PBEsol ΔSCF on r²SCAN geometries gives the hydrogen-hydrogen pair (H(i)–H(i)) in zincblende SZn (charge 0, atom: Zn with 4 S at 2.32 to 2.34 Å, 4.4 Å from the defect) (remark: such values missed their lab check, which had only other elements) a Zn 2p XPS chemical shift relative to the defect-free host of -0.03 eV. RPBE//rev-vdW-DF2 predicts that the surface reaction Ta(CH3)3(NH3)Cl2(a) → Ta(CH3)3(NH2)Cl2(a) + H(a) on the N termination of ε-TaN(10-11) (remark: this method puts whole depositions too far uphill; a bond is so stretched that an adsorbate may be little more than its pieces; a pose with a barely broken bond is lower) has a surface reaction energy ΔE, each adsorbate in its own cell of -0.45 eV. DFT-r2SCAN gives substitutional P on the Si site with added H near the SiO2/4H-SiC{0001} interface (distance from interface 1 3.2 Å, within 4H-SiC, (0001) Si-face in contact with SiO2) (remark: one site in one model; the passivant doesn't stay bonded at the defect; not checked against measurements) a H trapping energy relative to the H interstitial 7.0 Å into 4H-SiC (positive = bound), EF = EV of 4H-SiC of -0.29 eV. HSE06-D3//r²SCAN+rVV10 gives hexafluoroacetylacetone (enol) adsorbed on hydroxylated monoclinic HfO2(001), with 7.6 bridging OH per nm² (coverage 0.95 × 10¹⁴ cm⁻², molecular state) (remark: not checked against measurements; at best metastable, as a reacted form is lower in r2SCAN+rVV10) an adsorption energy E_ads (negative = exothermic) of -1.07 eV. PBEsol on HSE06 geometries gives Ru on Zr's site in monoclinic ZrO2 (P21/c) (charge +2, spin 1, about C1 symmetry, nucleus: O with 1 Ru at 1.90 Å and 2 Zr at 2.21 to 2.22 Å, 1.9 Å from the atom with the most spin) (remark: the ground state is unsure) an isotropic part of the ¹⁷O hyperfine tensor of -3.63 MHz, a ¹⁷O dipolar hyperfine coupling T (A∥ = a_iso + 2T) of -12.3 MHz, a nuclear quadrupole coupling constant of ¹⁷O of -5.77 MHz and a Voronoi spin population of the atom of 0.231 electrons. DD-RSH-CAM predicts that bromine at the tellurium position in rhombohedral Sb2Te3 (R-3m, No. 166) (3a site, CN = 6 (Sb), d_avg = 3.17 Å) has a minimum Br–Sb interatomic distance in charge state +1 of 3.24 angstrom and a magnitude of the Br displacement from its lattice site for defect charge +1 of 0.00 angstrom. DFT-r2SCAN predicts that the zinc-vacancy pair (Zn(Ga)–V(Ga)) in GaN (overall spin moment 2 μB when the defect charge is 0, 3 μB when it is -1, metastable arrangement when it is 0) (remark: the same atoms are lower as another defect; may be a broken-symmetry spin state; the spin is unsure; such values missed their lab check) has a full width at half maximum of the emission band at 0 K for electron capture at charge 0 of 0.32 eV. DFT-HSE06 gives the silicon-silicon pair (Si(Y)–Si(Y)) in cubic O3Y2 (ground-state structure at each charge state q) (remark: not checked against measurements) a change in defect formation energy at -1.5% volumetric strain under hydrostatic deformation, charge state +2, Fermi level at the VBM of -358 meV, a change in defect formation energy at +1.5% volumetric strain under hydrostatic deformation, charge state +2, Fermi level at the VBM of 326 meV, a change in defect formation energy at -2% biaxial strain in the (001) plane, most favorable orientation, charge state +2, Fermi level at the VBM of -674 meV, a change in defect formation energy at +2% biaxial strain in the (001) plane, most favorable orientation, charge state +2, Fermi level at the VBM of 252 meV, a change in defect formation energy at -1% strain under uniaxial stress along [110] for charge state +2, most favorable orientation, Fermi level at the VBM of -153 meV and a change in defect formation energy at +1% strain under uniaxial stress along [110] for charge state +2, most favorable orientation, Fermi level at the VBM of -9 meV. DFT-r2SCAN predicts that an O atom (bonded to 1 In and 2 Ga at 1.79 to 2.10 Å) in amorphous InGaO_x (In/Ga = 1/2) (pristine structure from quench run 6) (remark: such values missed their lab check; a learned potential made the glass; the sign means little, as η is near 1) has a NQCC C_Q for ¹⁷O of 4.58 MHz and an electric field gradient asymmetry parameter of 1. r²SCAN+rVV10 with HSE06 band edges gives Hf on Al's site in GaAlSb2 (P-4m2) (an ordered alloy) (remark: spin-orbit coupling matters here, and is left out; less sure for a partly filled d or f shell; this method missed its lab check) a donor level (1+/0) above Ev of 0.83 eV and a donor level (1+/0) below Ec of 0.26 eV. HSE06 on r²SCAN geometries gives an In atom (bonded to 6 O at 2.10 to 2.22 Å) in a-In2O3 (pristine structure from quench run 7) (remark: such values missed their lab check, which had only other elements; a learned potential made the glass) a ¹¹⁵In quadrupolar coupling constant C_Q of 144 MHz. DD-r²SCAN gives C on O's site next to Ga on Al's site in α-Al2O3 (R-3c) (in its lowest form at each charge) (remark: not checked against measurements) a double acceptor level (1−/2−) above Ev of 6.64 eV, a dε(-1/-2)/dP, referenced to the VBM of 31 meV/GPa and a d[EC − ε(-1/-2)]/dP of 19 meV/GPa. rev-vdW-DF2 predicts that a 6-layer stack of BN in Ab Ca Ab Bc Ab Bc stacking (sites labeled bottom to top, uppercase for anions and lowercase for cations) (remark: not checked against measurements) has a VB edge position relative to E_vac on the upper side of -5.810 eV and a vacuum-aligned CBM (top-side vacuum reference) of -1.641 eV. DFT-r2SCAN gives a Zn atom (bonded to 4 O; 3.65 Å from the defect) at an O vacancy with one H 2.1 Å away (charge -1; as H on metal; the missing O was bonded to 1 Ga and 2 Zn; the metals nearest to the vacant site are Zn at 1.4 Å, Ga at 1.6 Å, Zn at 2.8 Å, Zn at 3.4 Å and Zn at 3.6 Å) in a-InGaZnO4 (remark: such values missed their lab check; a learned potential made the glass; metals trap two of the electrons, and in HSE06 such forms are almost never as stable as charge +1) a nuclear quadrupole coupling constant C_Q of ⁶⁷Zn of -34.2 MHz and an electric field gradient asymmetry parameter of 0.81. LAK with a full core hole on r²SCAN geometries gives an O atom (neighbours Ga at 1.88 Å (which has 4 O), Zn at 2.07 Å (4 O), Zn at 2.10 Å (4 O), In at 2.17 Å (6 O)) in In-Ga-Zn oxide (amorphous, 2:1:3 metal atomic ratio) (defect-free quenched configuration #2, spectral broadening 1 eV, measured ZnO peak used as the energy calibration standard) (remark: such values missed their lab check; a learned potential made the glass) an O K-edge absorption onset at a cross section of 0.25 Mb of 532.32 eV, a spectral centroid Ec of the oxygen K-edge absorption in the range 528 to 548 eV of 538.44 eV, a X-ray absorption peak energy Ep (O K edge, 1st of 4 peaks) of 534.2 eV, a photon energy of O K-edge absorption peak 2 of 4 of 535.5 eV, an energy of the 3rd of 4 absorption maxima at the oxygen K edge of 537.7 eV and an E_peak (O K-edge XAS, peak 4 of 4) of 545.1 eV. harmonic transition-state theory on RPBE//rev-vdW-DF2 gives H2* dissociation to 2 H* on CH2CHCH2/Ir(211) at a coverage of 1.8 CH2CHCH2/nm² (surface cell area 1.09 nm²) (remark: the saddle is mainly another motion than the bond's breaking) a log10 of the reverse rate constant in s⁻¹ at 300 °C, per site at unit coverages of 0.4 and a decadic logarithm of the reactive sticking coefficient at 300 °C in the absence of blocking by the layer of -4.3.